Q: What does r2SCAN+rVV10 shifted to the HSE06 gap give for C8H12CdN6S4 (P21/c, #14)?
A: The refractive index n_b at 589 nm is 1.75, the index of refraction at 44° to the a-axis for a wavelength of 589 nm is 1.86 and the refractive index at 34° from [001] at a wavelength of 589 nm is 2.01.

Q: What does r2SCAN shifted to the HSE06 gap give for CsPuMo2O8 (P-3m1)?
A: The refractive index for 589 nm light polarised normal to the c axis is 1.94 and the n_c(589 nm) is 1.89.

Task: estimate the r2SCAN shifted to the HSE06 gap result for Cu5Sr2F14 (C2/c, #15).
Answer: refractive index n for 589 nm light polarised normal to (001) 1.53, refractive index n_b at 589 nm 1.57 and n (E ∥ a, λ = 589 nm) 1.58

Q: What does r2SCAN+rVV10 shifted to the HSE06 gap give for RbCsSe3 (Cmc21, #36)?
A: The n (E ∥ a, λ = 589 nm) is 3.06, the refractive index n_b at 589 nm is 2.14 and the n_c(589 nm) is 2.54.

Q: What does r2SCAN+rVV10 shifted to the HSE06 gap give for Sc2BiRb3Se6 (C2/m, #12)?
A: The refractive index n for 589 nm light polarised normal to (001) is 2.52, the refractive index n_b at 589 nm is 2.83 and the n (E ∥ a, λ = 589 nm) is 2.84.

Q: What does r2SCAN shifted to the HSE06 gap give for La2MoTe3O12 (Pnma)?
A: The n (E ∥ a, λ = 589 nm) is 2.04, the refractive index n_b at 589 nm is 2.05 and the n_c(589 nm) is 2.06.

Q: What does r2SCAN+U shifted to the HSE06 gap give for Fe2Ba3O8 (C2/m, #12)?
A: The refractive index at 9° from [001] at a wavelength of 589 nm is 2.42, the refractive index n_b at 589 nm is 2.47 and the refractive index at 589 nm for light polarized almost perpendicular to the bc plane is 2.98.

Q: What does r2SCAN shifted to the HSE06 gap+SOC give for K2PbBe2F8 (R-3m)?
A: The refractive index for 589 nm light polarised normal to the c axis is 1.55 and the n_c(589 nm) is 1.56.